Computed values

Ca2 In2 Mg15 (R-3m, rhombohedral) / r2SCAN meta-GGA / CIE 1976 lightness 93 / a* coordinate in CIELAB color space 0.00 / CIELAB b* 0.00 / chroma C* 0.00